First-principles data

wurtzite GaN with Sc on an Ga site and O on an N site, paired, at the 180° domain wall on (10-10), zigzag IDB*, q = +1, defect sites (0.333, 0.667, 0) and (-0.333, 0.333, 0) in the nonpolar parent cell, 1 defect per 99 Å² | r²SCAN+rVV10 | shortest bond of O (in its preferred domain) 2.00 Å | Bader charge of O (in its preferred domain) -1.37 e
O in place of N at the 180° domain wall on (10-10) in wurtzite AlN, the zigzag inversion boundary IDB*, at +4% biaxial strain across the polar axis, charge +1, one defect per 94 Å² of wall | r²SCAN+rVV10 | shortest bond of O (at its best place at the wall) 1.98 Å | Bader charge of O (at its best place at the wall) -1.79 e | shortest bond of O (in its preferred domain) 1.95 Å | Bader charge of O (in its preferred domain) -1.79 e
V_Ga–O_N at the 180° (10-10) DW in w-GaN, zigzag IDB*, q = -2, defect sites (0.333, 0.667, 0) and (0.333, 0.667, -0.5) in the nonpolar parent cell, 1 defect per 99 Å² | r²SCAN+rVV10 | shortest bond of O (at its best place at the wall) 1.90 Å | Bader charge of O (at its best place at the wall) -1.34 e | shortest bond of O (in its preferred domain) 1.89 Å | Bader charge of O (in its preferred domain) -1.33 e